First-principles data

According to HSE, a neutral Pd antisite on the Nb site (PdNb) in Nb$_4$Pd$_5$ in I4/mmm (27 atoms/cell) has a DOS near E$_F$ (about ±0.4 eV) of 0.587 states/eV per atom.